{"compound": "surface reaction cyclo[CH(O)CHCHCHCHCH](ads) → cyclo[CCH(O)CHCHCHCH](ads) + H(ads) on Ru(101̄1)", "method": "rev-vdW-DF2", "remark": "this method missed its lab check", "activation energy (E_a) relative to the adsorbed reactant state [eV]": 0.68}
{"compound": "the gas-phase dissociative ionization e⁻ + CoFCl2 → CoFCl⁺ + Cl + 2 e⁻", "method": "ωB97M-V//ωB97X-D3(BJ)", "remark": "not checked against measurements", "reaction threshold energy from thermochemistry at 0 K [eV]": 12.72}
{"compound": "(2×1)-reconstructed Si(100) surface with each dimer atom capped by one F", "system": "surface F atom (bonded to Si, and to Al of the adsorbate; level with the adsorbate-free surface's top heavy atom) beside reacted AlCl3 (split into AlCl2F (with F from the slab, on F) and Cl (on Si)), at a coverage of 0.85/nm²", "method": "PBEsol ΔSCF on r2SCAN+rVV10 geometries", "remark": "its lab check passed, but had no case like this; other products may be lower", "F 1s XPS peak position on a binding-energy scale zeroed at the adsorbate-free surface's vacuum level and calibrated with one measured line [eV]": 693.03}
{"compound": "loss of Br⁻ from SiHClBr on gas-phase electron attachment to leave neutral SiHCl", "method": "r2SCAN-D4//ωB97X-D3(BJ)", "remark": "not checked against measurements", "reaction threshold energy from thermochemistry at 0 K [eV]": -0.30}
{"compound": "an extra Na atom in hydrogenated amorphous silicon carbonitride (SiCN:H) with 39% H", "system": "charge 0, mean over cells", "method": "DFT-r2SCAN", "remark": "not checked against measurements; the glass is a bond-switching model; charge or spin leaves the guest in some cells", "migration barrier over 10 Å from the lowest-energy site [eV]": 0.89}
{"compound": "Ta-substituted InGaZnO₄ (R3m, 25% of the Ga sublattice, 3.1×10²¹ cm⁻³)", "system": "periodically doped crystal, Ga and Zn segregated by layer, neutral dopants, cell held at the pristine r2SCAN size and shape, no spin-orbit interaction", "method": "TASK on r2SCAN geometries", "remark": "not checked against measurements", "theoretical undoped host band gap [eV]": 2.669}
{"compound": "amorphous indium gallium zinc oxide with an atomic ratio of In:Ga:Zn = 1:1:4", "system": "O atom (neighbours Ga at 1.92 Å (which has 4 O), Ga at 1.98 Å (4 O), Zn at 2.06 Å (4 O), Zn at 2.09 Å (4 O); 1.46 Å from the defect) at an O vacancy (charge +2; the missing O was bonded to 1 In, 1 Ga and 2 Zn; nearest metals Zn at 1.7 Å, Zn at 2.1 Å, Ga at 2.3 Å, In at 2.7 Å and Zn at 3.1 Å)", "method": "r2SCAN with a full core hole", "remark": "such values missed their lab check; a learned potential made the glass", "change in oxygen K-edge X-ray absorption onset energy from that of the same atom without the defect [eV]": 0.41, "O K-edge XAS spectral centroid relative to that of the same atom in the absence of the defect [eV]": -0.67}
{"compound": "α-cristobalite SiO₂(101) with 4.9 × 10¹⁴ F atoms per cm²", "system": "ligand transfer F* + Hhfac → hfac* + HF, which hands hfac to a top Si atom (originally bonded to 3 O and 1 F), 1.63 nm^2 surface supercell", "method": "ωB97M-V//r2SCAN+rVV10", "remark": "not checked against measurements", "E_ads before reaction (negative = bound) [eV]": -0.52, "energy of reaction between the separated reactants and the separated products [eV]": 0.67, "energy change from the separated reactants to the products as adsorbed, desorption not included [eV]": 0.61, "product desorption energy [eV]": 0.05, "net reaction energy including product desorption, relative to the separated reactants, for the lowest-energy surface form found [eV]": 0.48}
{"compound": "CsCl-type OsAl (1 2 1) planar fault (initial APB vector 1/2[1 1̄ 1], final vector ≈ [0.62 -0.62 0.62])", "method": "LAK + Landauer transport", "remark": "the same calculation in r2SCAN missed its lab check on pure metals' clean boundaries; it slid to another displacement vector as it relaxed", "areal resistance [fΩ m²]": 1.40, "electron reflection coefficient R (mean) [%]": 65.4, "conductance per area from the Landauer formula [×10¹⁵ S/m²]": 0.4672}
{"compound": "Cl atom loss from gaseous NiCl(OH) to form Ni(OH)", "method": "B2GP-PLYP-D3(BJ)//ωB97X-D3(BJ)", "remark": "not checked against measurements; spin-contaminated; an electronic state is unsure", "energy required to break the bond at T = 0 K [eV]": 4.52}
{"compound": "splitting of surface-bound HCl into chlorine and hydrogen adatoms on the (111) face of iridium precovered with 5.8 oxygen atoms per square nanometer", "system": "cell cross-section 1.03 nm^2", "method": "harmonic transition-state theory on rev-vdW-DF2", "remark": "this method missed its lab check on clean surfaces' barriers; any barrier to entering the layer is left out", "decadic logarithm of the reactive sticking coefficient at 300 °C in the absence of blocking by the layer": -0.1}
{"compound": "subsurface interstitial N under the Si-terminated MnP-type RhSi(011) surface", "system": "axes b < a < c, 1.3 N atoms/nm², most stable site up to 2.15 Å deep", "method": "BEEF-vdW on rescaled rev-vdW-DF2 geometries", "remark": "the same calculation in rev-vdW-DF2 missed its lab check on pure metals", "energy change on absorbing one nitrogen atom from NH₃ gas, leaving 3/2 H₂ in the gas phase (negative if energy is released) [eV]": 2.65, "relative energy vs. surface N [eV]": 1.04}
{"compound": "glassy Si₂N₂O", "system": "one He atom", "method": "r2SCAN on r2SCAN+rVV10 geometries", "remark": "not checked against measurements; a learned potential made the glass", "5-cell median of the bottleneck energy on the easiest permeation path through the glass, relative to the permeant in vacuum [eV]": 0.98, "5-cell median of the bottleneck energy on the easiest diffusion path through the glass, relative to the most stable site [eV]": 0.87}
{"compound": "amorphous indium gallium zinc oxide with an atomic ratio of In:Ga:Zn = 1:2:1", "system": "O atom (bonded to 2 In, 1 Ga and 1 Zn; 3.85 Å from the defect) at interstitial H (charge -1; as a hydroxyl; nearest metals Ga at 2.4 Å, In at 2.5 Å, Ga at 2.8 Å, Ga at 2.9 Å and In at 3.0 Å)", "method": "DFT-r2SCAN", "remark": "not checked against measurements; a learned potential made the glass; it may ionize in a larger cell; metals trap two of the electrons, and in HSE06 such forms are almost never as stable as charge +1; includes a lasting rearrangement of the glass; without the cell's charged background, about 0.2 eV higher per unit of positive charge; with the core hole its sign may differ", "initial-state O 1s binding energy relative to the average for oxygen in the defect-free film [eV]": 0.04, "change in the atom's initial-state O 1s binding energy on introducing the defect [eV]": -0.21}
{"compound": "bare copper(111)", "system": "inhibitor layer of 1-hexyne (bound by BuCCH → C6H9* + ½ H2), simulation cell cross-section 1.48 nm²", "method": "r2SCAN+rVV10", "remark": "this method missed its lab check on layers' densities and losses", "saturation density of molecules, until sites are exhausted or further molecules bind over 0.8 eV more weakly than the first [molecules per nm²]": 6.1}
{"compound": "bare α-Al2O3(0001)", "system": "Cl atom (in Cl4Mo; bonded to Mo, and to Al of the surface; Cl-Mo 2.63 Å, Cl-surface Al 2.23 Å) of the adsorbed product of the step MoCl5 → MoCl4* + Cl*, coverage 0.73 per nm²", "method": "PBEsol ΔSCF on r2SCAN+rVV10 geometries", "remark": "its lab check passed, but had no case like this; the product may have lower forms", "Cl 2p3/2 XPS peak position on a binding-energy scale zeroed at the adsorbate-free surface's vacuum level and calibrated with one measured line [eV]": 204.32}
{"compound": "complex of one oxygen vacancy and 2 fluorine atoms near the a-Al₂O₃/a-InGaZnO₄ interface", "system": "depth in a-Al₂O₃ = 5.1 Å, relative to interface 1", "method": "DFT-r2SCAN", "remark": "one site in one model; shallow levels aren't counted", "Fermi-level-independent charge state in the band gap of amorphous InGaZnO₄ [e]": 0.00}
{"compound": "Al₂CuMg", "space_group": "Cmcm", "method": "DFT-HSE06", "remark": "not checked against measurements", "(ρ₀λ)_a, constant mean free path [×10⁻¹⁶ Ω m²]": 11.2, "resistivity–mean free path product for transport along b, constant-λ approximation [×10⁻¹⁶ Ω m²]": 16.0, "ρλ along the c axis at constant λ [×10⁻¹⁶ Ω m²]": 10.6, "direction-averaged ρ₀λ product (constant mean free path approximation) [×10⁻¹⁶ Ω m²]": 12.2}
{"compound": "adsorbed rhodium cluster of 6 atoms on clean RuAl(110)", "system": "non-reacted adsorption configuration", "method": "DFT-PBEsol", "remark": "the same calculation in r2SCAN+rVV10 missed its lab check; a larger cell may hold a lower, longer shape", "energy of the heaped or upright form less the flat-lying form [eV]": 1.17}
{"compound": "gaseous Co(O)H2", "system": "name: dihydridooxocobalt", "method": "r2SCAN-D4//ωB97X-D3(BJ)", "remark": "not checked against measurements; the double hybrid and the other functionals disagree; a species has a lower, rearranged form; an electronic state is unsure; the neutral has a lower form", "ionization energy (adiabatic, cation rearranged) [eV]": 5.62}
{"compound": "the gas-phase dissociative electron attachment e⁻ + VEtCl3 → VCl3 + C2H5⁻", "method": "B2GP-PLYP-D3(BJ)//ωB97X-D3(BJ)", "remark": "not checked against measurements; spin-contaminated", "reaction threshold energy from thermochemistry at 0 K [eV]": 2.01}
{"compound": "fcc Ir(111) / 4 atomic planes of fcc Al(111) / fcc Ir(111) junction", "system": "listed from the bottom up, strained by up to 2.5%, close-packed rows parallel, the two leads twinned", "method": "PBEsol + Landauer transport", "remark": "the same calculation in r2SCAN missed its lab check on sharp joins of pure metals; an idealized interface; a layer is distorted or partly rebuilt", "areal resistance [fΩ m²]": 1.64, "electron reflection coefficient R (mean) [%]": 75.4, "conductance per area from the Landauer formula [×10¹⁵ S/m²]": 0.4599}
{"compound": "wurtzite-type GaN with magnesium substituted on 8.33% and titanium on 8.33% of the cation sites", "system": "(0001) film, in-plane biaxial strain +2%, a single quasi-random Ga₄₀Mg₄Ti₄N₄₈ configuration", "method": "DFT-PBEsol", "remark": "not checked against measurements", "unit-cell parameter a [Å]": 3.273, "unit-cell edge c [Å]": 5.118}
{"compound": "polar orthorhombic (Pca21) ZrO2 with Lu on 12.5% of the cation sites and Nb on 12.5% of the cation sites", "system": "stress-free, one quasi-random Zr24Lu4Nb4O64 cell, uniform polarization reversal with oxygen crossing the cation planes, through Pbcm", "method": "r2SCAN+rVV10", "remark": "not checked against measurements", "ferroelectric switching barrier [meV per formula unit]": 122.1, "energy offset of the reversed-polarization state from the starting state, without dopant migration [meV per formula unit]": 0.0, "spontaneous polarization P_s (half the switched charge along c) [μC cm⁻²]": 66.3}